Computed values

DFT (r2SCAN) gives a Zn atom (bonded to 4 O; 3.71 Å from the defect) at an O vacancy (charge 0; the missing O was bonded to 2 Ga and 1 Zn; nearest metals Ga at 1.5 Å, Ga at 1.6 Å, Zn at 1.9 Å, Zn at 3.1 Å and Ga at 3.7 Å) in amorphous InGaZnO4 of low density (5.24 g/cm³) (remark: such values missed their lab check; a learned potential made the glass) a ⁶⁷Zn quadrupole coupling constant (C_Q) of 26.4 MHz and an EFG tensor asymmetry of 0.88.